Simulation summary

H-saturated Ge(111) (one H bonded to each top Ge atom) after 2.4 HCl per nm² have been adsorbed, 1.25 nm^2 surface supercell by r2SCAN+rVV10 (remark: a rebuilt layer, which a real surface needn't reach; this method missed its lab check on level shifts) → highest occupied level of the slab's upper half (relative to vacuum) -5.31 eV, lowest unoccupied level of the slab's upper half (relative to vacuum) -4.41 eV
otherwise bare amorphous Al2O3 slab carrying 14.4 adsorbed HCl per nm², 1.11 nm^2 surface supercell by r2SCAN+rVV10 (remark: a rebuilt layer, which a real surface needn't reach; one patch of a glass that a learned potential made) → highest occupied level of the slab's upper half (relative to vacuum) -8.16 eV, lowest unoccupied level of the slab's upper half (relative to vacuum) -3.34 eV
HBr-adsorbed anatase TiO2(001) (7.0 HBr/nm², initially bare), 1.28 nm^2 surface supercell by HSE06//r2SCAN+rVV10 (remark: a rebuilt layer, which a real surface needn't reach; the starting surface has a lower form) → highest occupied level of the slab's upper half (relative to vacuum) -8.12 eV, lowest unoccupied level of the slab's upper half (relative to vacuum) -5.03 eV